Calculated properties

r2SCAN molecular dynamics predicts that one impact of a neutral 25 eV Ar atom on H/Si(111) at 1 ML on top Si sites with 7.8 H atoms per nm² swapped for F (polar angle 0°, aim 0.1 Å from highest Si, trajectory clearing F at 1.6 Å above the top by 0.10 Å and Si at the top by 0.10 Å, T_slab = 0 K, depth origin at the host's highest atom, positive downward) (remark: one trajectory, not a mean) has a distance from the projectile to its nearest atom (at 1.2 fs) of 3.22 Å, a distance from the projectile to its nearest atom (at 7.1 fs) of 2.57 Å, a distance from the projectile to its nearest atom (at 13 fs) of 1.95 Å, a distance from the projectile to its nearest atom (at 20.5 fs) of 1.51 Å, a distance from the projectile to its nearest atom (at 21.9 fs) of 1.52 Å and a distance from the projectile to its nearest atom (at 51.2 fs) of 3.24 Å.
r2SCAN molecular dynamics predicts that one impact of a neutral 75 eV Ar atom on fluorinated monoclinic HfO2(-111) at a coverage of 18.3 F nm⁻² (target at 0 K, bombarded at normal incidence, line of incidence 1.14 Å from F (1.0 Å above the surface) and 1.30 Å from Hf (0.5 Å deep), depth zero at the highest host atom, negative on the vacuum side) (remark: one trajectory, not a mean) has a distance from the projectile to its nearest atom (at 0.7 fs) of 3.25 Å, a distance from the projectile to its nearest atom (at 4.1 fs) of 2.65 Å, a distance from the projectile to its nearest atom (at 7.5 fs) of 2.09 Å, a distance from the projectile to its nearest atom (at 11 fs) of 1.63 Å, a distance from the projectile to its nearest atom (at 14.7 fs) of 1.51 Å and a distance from the projectile to its nearest atom (at 18.8 fs) of 1.89 Å.